Computed values

| Crystal | Symmetry | Case | Theory | Formation energy [eV atom⁻¹] |
|---|---|---|---|---|
| orthorhombic Sr2SiGeO6 | Pmma | 2/2 SL | SevenNet-l3i5 (machine-learned potential) | -2.44 |